- hexagonal Au2Nb (P6/mmm, no. 191), pressure: 12 GPa: PBEsol+DMFT long-time d-shell moment in the paramagnet (maximum over sites) 0.070 μB, largest unscreened (instantaneous) d-shell local moment 1.759 μB, QP mass enhancement 1.102